amorphous InGaZnO4 with a low mass density of 4.75 g cm⁻³, O atom (bonded to 2 In, 1 Ga and 1 Zn; 2.43 Å from the defect) at an O vacancy (charge +2; the missing O was bonded to 1 In, 1 Ga and 2 Zn; nearest metals Zn at 1.9 Å, Ga at 2.2 Å, In at 2.6 Å, Zn at 2.7 Å and Zn at 3.0 Å); r2SCAN meta-GGA (remark: not checked against measurements; a learned potential made the glass; includes a lasting rearrangement of the glass; without the cell's charged background, about 0.2 eV higher per unit of positive charge; with the core hole its sign may differ); O 1s BE shift (initial state only) vs. mean O BE of the defect-free film: 0.89 eV; O 1s binding energy shift in the initial-state approximation, relative to the same atom without the defect: 0.32 eV
Ru dopant at the coincident-lattice interphase boundary between Ir(111) and body-centred cubic Ta(110), 0.77 nm² of interface per solute atom, supercell with 6:5 surface cells, rotation angle 19.5°, in-plane strains in Ta of 0.8% and -1.3%; GGA-PBEsol (remark: not checked against measurements; an idealized interface, with no sites tried inside the Ta); segregation energy at the most stable site, relative to a substitutional site in bulk Ir (negative = favorable segregation): 0.03 eV
TiN(111):O (full layer at next-N sites) with H on 1 in 3 O, band of the Mo-O stretch of O bonded to Mo and three Ti (mixed with the symmetric Ti-O stretch of O bonded to Mo and three Ti; one mode per cell) at the reacting site after the step O-H* + MoO2Cl2 → O-MoO2Cl* + HCl, 0.9 nm² supercell; rev-vdW-DF2 (remark: such values missed their lab check in r2SCAN+rVV10; an idealized termination; the product may have lower forms); band position (harmonic approximation): 598 1/cm
TiSi2 (titanium disilicide) [Fddd, #70], argon interstitial migration, equilibrium position: Ar on the Si sublattice with the Si ejected, c > b > a; PBEsol on rescaled r2SCAN geometries (remark: not checked against measurements; the small cell strains the interstitial, raising its energy; the small cell strains the saddle, raising its energy; an unconverged hop may be higher; a lower path may have been missed; by separate channels that join only at a higher energy); diffusion barrier in the (010) plane without zero-point correction: 0.85 eV; diffusion barrier in the (010) plane with r2SCAN zero-point correction: 0.85 eV
amorphous In-Ga-Zn-O (In:Ga:Zn = 2:3:1), Ga atom (with a share of the trapped electrons; neighbours O at 1.90, 1.93 and 1.95 Å; nearest metal In at 2.60 Å; 1.97 Å from the defect) at an O vacancy holding one H (charge -1; as H on metal; the missing O was bonded to 1 In, 2 Ga and 1 Zn; nearest metals In at 1.6 Å, Ga at 2.0 Å, Ga at 2.1 Å, Zn at 2.7 Å and Ga at 3.5 Å); r2SCAN meta-GGA (remark: not checked against measurements; a learned potential made the glass; it may ionize in a larger cell; metals trap two of the electrons, and in HSE06 such forms are almost never as stable as charge +1; without the cell's charged background, about 0.2 eV higher per unit of positive charge; with the core hole its sign may differ); Ga 1s BE shift (initial state only) vs. mean Ga BE of the defect-free film: -0.34 eV; Ga 1s binding energy shift in the initial-state approximation, relative to the same atom without the defect: -0.26 eV
β-Si3N4(0001) functionalized with NH2 at 6.0/nm² and NH at 6.0/nm², band of the N-H stretch of hydrogen-bonded NH bonded to two Si (the higher in wavenumber of 2 such; one mode per cell) at the reacting site after the step N-H* + SiHCl3 → N-SiHCl2* + HCl, 1.5 nm² supercell; GGA-PBEsol (remark: not checked against measurements; the product may have lower forms; rough, from few k-points); IR intensity per cell summed over both in-plane directions: 420 km/mol
Si0.5Ge0.5(100)-(2×1), with one H on each dimer atom, etch step (*Ge)(*GeH)(*Si)Si(OH) + H2O(g) + H2O(g) → (*Ge)(*Si)Si(OH)2 + *GeH2 + H2O(g) (H2O breaking the Si-Ge dimer bond, with a second H2O as the proton's relay), at the Si that starts bonded to O at 1.66, Si at 2.36, Ge at 2.40 and Ge at 2.46 Å, whose 2.46 Å bond breaks, 1.22 nm² cell; r2SCAN+rVV10 (remark: this method missed its lab check on barriers; one random arrangement of the alloy; the saddle may be that of another motion); activation energy from the adsorbed state: 0.95 eV; relative TS energy (separated reactants = 0): 0.02 eV; backward activation energy E_a,b (adsorbed products as reference): 1.31 eV
a-InGaO (In:Ga = 1:2), O atom (neighbours Ga at 1.84 Å (which has 4 O), Ga at 1.84 Å (4 O), Ga at 1.89 Å (5 O)), sample 3, generated by quenching, no defect introduced, smeared by 1 eV, energy axis anchored to the peak position measured for ZnO; r2SCAN with half a core hole (remark: not checked against measurements; a learned potential made the glass); O K-edge XAS peak cross-section (1st of 2 peaks): 1.37 Mb; O K-edge XANES peak height (absolute cross section, 2nd of 2 peaks): 0.41 Mb
HfO2 with the monoclinic P21/c structure, Tm acceptors on 6.25% of the cation sublattice, O-site vacancies (1.56%) providing charge compensation, zero pressure, one Hf30Tm2O63 SQS; r2SCAN+rVV10 (remark: not checked against measurements); tr(ε_∞)/3: 4.52
amorphous In-Ga oxide (In:Ga = 3:1), In atom (bonded to 5 O; 2.85 Å from the defect) at interstitial H (charge -1; as a hydroxyl; nearest metals In at 2.6 Å, In at 2.6 Å, In at 2.9 Å, In at 3.2 Å and In at 3.5 Å); LAK on r2SCAN geometries (remark: such values missed their lab check, which had only other elements; a learned potential made the glass; metals trap two of the electrons, and in HSE06 such forms are almost never as stable as charge +1; the sign means little, as η is near 1); nuclear quadrupole interaction constant C_Q(¹¹⁵In): 244 MHz
ordered Hf0.5Zr0.5O2 [Pc, #7], La(Zr)–W(Hf) pair, polar orthorhombic phase, Hf and Zr in alternate (001) planes, charge -3, spin 1, about C1 symmetry, nucleus: O with 1 Hf at 2.02 Å, 1 W at 2.10 Å and 1 La at 2.40 Å, 2.1 Å from the atom with the most spin; HSE06 hybrid DFT (remark: the sign means little, as η is near 1); quadrupolar coupling constant χ of oxygen-17: -2.33 MHz; η: 0.93
GaN (gallium mononitride), Mg(Ga)–Zn(Ga) pair, charge -1, spin 1/2, about C1 symmetry, nucleus: Ga with 4 N at 1.94 to 1.96 Å, 4.86 Å from the atom with the most spin; DD-PBE0 on HSE06 geometries (remark: the isotropic part lacks core polarization); ⁶⁹Ga isotropic hyperfine coupling: -19.0 MHz; b(⁶⁹Ga) (axial hf term, A∥ = a + 2b): 4.02 MHz
product complex of the gas-phase protolysis Ru(dmpd)2 + CH3OH → Ru(CH3O)(dmpd) + Hdmpd, singlet; Hdmpd: 2,4-dimethyl-1,3-pentadiene, dmpd: 2,4-dimethylpentadienyl; ωB97X-D3(BJ); H-C internuclear distance for the bond formed in going from reactants to products: 1.10 Å; MBO(H–C) for the bond formed during the reaction: 0.93
p(2×2)-O/Ir(111) (0.25 ML, fcc hollow), C atom (bonded to 3 H and Si) of intact adsorbed SiMeCl3, surface coverage 0.98 nm⁻²; RPBE ΔSCF on r2SCAN+rVV10 geometries (remark: its lab check passed, but had no case like this; at best metastable, as a reacted form is lower); C 1s BE (vs. E_F, one-point calibration to experiment): 284.46 eV
the reaction SiH4* → SiH3* + H* on Si-terminated TaSi2(10-12) precovered with 7.9 CH3O per nm², 1.53 nm² cell; harmonic transition-state theory on RPBE//rev-vdW-DF2 (remark: the layer has a lower arrangement that the search missed; the surface itself rearranges; counts from the reactant's rearranged layer; the top may be too high, as its layer is in a higher form than the reactant's; the search may have missed a lower arrangement of the layer; may include a further rebuilding of the surface; any barrier to entering the layer is left out); log10 of the reactive sticking coefficient at 300 °C, neglecting site blocking by the layer: -16.8
gas-phase protolysis of Si(CH3)3(N(CH3)2) by CH3SH to Si(CH3)3(SCH3) + HN(CH3)2; PW6B95-D3(BJ)//ωB97X-D3(BJ); 298 K reaction enthalpy: -9.3 kJ mol⁻¹
N replacing O, with added H, close to the interface of the a-SiO2/a-InGaZnO4 heterostructure, model no. 2, at a depth of 3.5 Å in amorphous InGaZnO4 from interface 2; HSE06 hybrid DFT (remark: one site in one model; the passivant doesn't stay bonded at the defect; its depth differs with its charge); total spin magnetic moment (q = +6): 0.00 Bohr magnetons
amorphous Si:H at 10 at.% H concentration (cell composition H12Si108), reaction Si-H + H2S → Si-SH + H2 of one molecule with one Si-H bond, at a representative 1.5 Å bond whose attacked Si binds 1 H and 3 Si and whose leaving H binds 1 Si; rev-vdW-DF2 on r2SCAN+rVV10 geometries (remark: not checked against measurements; a learned potential made the glass; other bonds change too; some cells of the glass have a lower form); pre-reactive complex energy relative to the separated reactants (free molecule and empty glass): -0.40 eV
the reaction ZrCp2Cl2* + H* → ZrCpCl2* + CpH* on Si-terminated ZrSi2(021) (axes c < a < b); harmonic transition-state theory on optB88-vdW//rev-vdW-DF2 (remark: the same calculation in rev-vdW-DF2 missed its lab check on barriers; the barrier may be far too high, as the path may not begin at the reactant's lowest pose; DFT didn't follow the whole path); log₁₀(k_1/s⁻¹), forward step, per site with θ = 1 for each adsorbed reactant, T = 200 °C: -2.5; log₁₀(k_1/s⁻¹), forward step, per site with θ = 1 for each adsorbed reactant, T = 300 °C: 0.3; log₁₀(k_1/s⁻¹), forward step, per site with θ = 1 for each adsorbed reactant, T = 400 °C: 2.2; log₁₀(k_−1/s⁻¹), reverse step, per site with θ = 1 for each reacting adsorbate, T = 300 °C: -4.8
wurtzite AlN [P63mc], Be on Al's site next to a vacancy of Al, in its lowest form at each charge; DD-r2SCAN (remark: the spin is unsure; not checked against measurements); minimum principal component of the elastic dipole tensor, charge state -1, Fermi level at the valence band maximum (positive for expansion): -6.3 eV; elastic dipole tensor, middle principal component, q = -1, E_F at VBM, positive if the defect expands the lattice: 2.8 eV; largest principal elastic dipole component, q = -1, Fermi level referenced to and set at the VBM (positive sign for lattice dilation): 5.7 eV
tetragonal ZrO2 (P42/nmc) doped with carbon on 3.12% of the anion sites, charge-balanced by oxygen vacancies on 3.12% of the O sites, Zr32C2O60 cell at its equilibrium lattice parameters; DFT-LDA (remark: not checked against measurements); shortest axis of the pseudocubic unit cell: 5.043 Å; intermediate pseudocubic lattice parameter: 5.050 Å; pseudocubic long-axis length: 5.079 Å
the reactant complex of the gas-phase insertion SiH2I2 + GeH2 → GeH3SiHI2, singlet; ωB97X-D3(BJ); entropy with respect to the infinitely separated reactants (298 K, 1 bar): -139.7 J/(mol K); additional inter-reactant I–Ge bond distance: 2.82 Å; Mayer bond order (MBO) of the additional I–Ge bond linking the reactants: 0.47; Hirshfeld partial charge summed over the first reactant's atoms: 0.18 e
hydroxylated (0001) surface of wurtzite ZnO with 5.6 bridging OH groups per nm², surface Zn atom (bonded to 3 O, and to N of the adsorbate; 1.0 Å below the adsorbate-free surface's top heavy atom) beside intact adsorbed HfCp(NMe2)3, surface coverage 0.92 nm⁻²; r2SCAN ΔSCF on r2SCAN+rVV10 geometries (remark: its lab check passed, but had no case like this; the slab has an unscreened polarization field; partly dissociated, with a bond stretched by over 18%; the slab's own field lowers the top's lines by roughly 0.2 eV against the substrate's; a bond of the surface opens); initial-state contribution to the Zn 2p3/2 core-level shift relative to the substrate peak: 0.06 eV
β-gallium sesquioxide, Ca(Ga)–Va(O) pair, charge +3, spin 1, on the Ga site with 4 O at a mean 1.84 Å and the O site with 3 Ga at a mean 1.91 Å, about C1 symmetry, nucleus: O with 3 Ga at 1.85 to 1.98 Å, 2.59 Å from the atom with the most spin; HSE06 hybrid DFT; atomic p spin population ρ_p (PAW sphere): 0.094 electrons
amorphous In-Ga oxide (In:Ga = 1:1), O atom (neighbours Ga at 1.82 Å (which has 4 O), Ga at 1.86 Å (5 O), In at 2.09 Å (5 O)), defect-free, quenched sample 6, 1 eV broadening, energy scale calibrated to ZnO's measured peak; LAK with a full core hole on r2SCAN geometries (remark: such values missed their lab check; a learned potential made the glass); oxygen K-edge XAS onset (0.25 Mb cross-section threshold): 532.88 eV; centroid energy of the O K-edge absorption spectrum between 528 and 548 eV: 538.51 eV; energy position of peak 1 of 3 in the O K-edge X-ray absorption near-edge structure: 536.2 eV; position of the 2nd of 3 oxygen K-edge absorption peaks: 538.5 eV; energy position of peak 3 of 3 in the O K-edge absorption spectrum: 544.6 eV
atomic H adsorbed on Al-terminated θ-CuAl2(001) precovered with 13.7 H per nm², 1.83 nm² cell; optB88-vdW//rev-vdW-DF2 (remark: the same calculation in rev-vdW-DF2 missed its lab check on clean surfaces; the surface itself rearranges; may include a further rebuilding of the surface); E_form (ref. H2(g)): -0.15 eV
(001) surface of SnF4, reaction Sn* + 4 F* + 3 C2H6(g) → Sn vacancy + SnF(C2H5)3(g) + 3 HF(g) at a top Sn atom (originally bonded to 6 F), surface unit cell of 1.65 nm²; RPBE//r2SCAN+rVV10 (remark: r2SCAN+rVV10 missed its lab check on which materials etch); energy of the overall reaction per atom removed: 3.71 eV
a-GaZnO (Ga:Zn = 1:2), O atom (bonded to 1 Ga and 2 Zn; 2.90 Å from the defect) at an O vacancy (charge 0; the missing O was bonded to 1 Ga and 2 Zn; nearest metals Zn at 1.3 Å, Ga at 1.6 Å, Zn at 1.7 Å, Zn at 3.4 Å and Ga at 3.5 Å); HSE06 on r2SCAN geometries (remark: such values missed their lab check; a learned potential made the glass); C_Q(¹⁷O): -3.42 MHz
substrate-free HfO2 film with a thickness of 8 cation layers, cut parallel to the (011) plane of the polar Pca21 crystal, P along c, adsorption of 1 OH⁻ on the P+ surface and 1 H⁺ on the P− surface per 37 Å²; HSE06 on r2SCAN+rVV10 geometries (remark: not checked against measurements; the bare film is only metastable); reaction energy relative to the bare film per pair of charges added to the surfaces, with uptake of H2O (negative if favorable): -2.761 eV
an extra Rh atom in amorphous GeO2, charge +1, Fermi level at mid-gap, mean over cells' lowest sites; r2SCAN meta-GGA (remark: not checked against measurements; a learned potential made the glass); dissolution energy relative to bulk Rh: 1.70 eV; incorporation energy relative to an isolated Rh atom: -3.71 eV
amorphous HfOF2, reaction Hf(C2H5)2* + 2 F* → Hf vacancy + HfF2(C2H5)2(g) at a top Hf atom (originally bonded to 6 F), 1.39 nm² cell; RPBE//r2SCAN+rVV10 (remark: not checked against measurements; one site of one small amorphous model); energy cost of releasing the etch product from the surface into the gas phase: -0.16 eV
wurtzite ZnO with Li on 8.33% of the cation sites and Y on 8.33% of the cation sites, stress-free, one quasi-random Zn40Li4Y4O48 cell; DFT-LDA (remark: not checked against measurements); thickness-mode electromechanical coupling coefficient kt²: 12.4 %